rhombohedral KZn2BSe3Cl2 in R32 by N12 → calculated band gap 2.68 eV
In4SnO8 in C2/m, -0.8% uniaxial strain along [001] by DD-RSH-CAM → calculated band gap 4.08 eV
CaB$_2$ZrO$_6$ in R$\bar{3}$c by HISS+SOC → calculated band gap 7.38 eV
YMoO$_4$ in C2/c by HSE03 (remark: doubtful) → calculated band gap 0.75 eV